RPBE on rescaled r2SCAN geometries gives cleavage through a sheet of interstitial N in the (111) plane of Al (Fm-3m) (3.63 N per nm² or 1 per 4 primitive cells of the plane, neutral cell, cut between atomic planes 2.30 Å apart) (remark: not checked against measurements) a change in relaxed cleavage energy per nitrogen atom (energy of segregation from the crystal to the cleaved surface, negative means embrittlement) of -0.45 eV, a relative change in relaxed cleavage energy compared with the pristine crystal of -16.5 % and a relaxed W_sep (total for the two surfaces) of 1.264 J/m^2.
r2SCAN+rVV10 on r2SCAN geometries predicts that cleavage through a sheet of interstitial N in the (111) plane of Rh (Fm-3m) (4.0 N per nm² or 1 per 4 primitive cells of the plane, neutral cell, cut between atomic planes 2.19 Å apart) (remark: not checked against measurements) has a change in relaxed cleavage energy per nitrogen atom (energy of segregation from the crystal to the cleaved surface, negative means embrittlement) of -2.16 eV, a relative change in relaxed cleavage energy compared with the pristine crystal of -26.0 % and a relaxed W_sep (total for the two surfaces) of 3.94 J/m^2.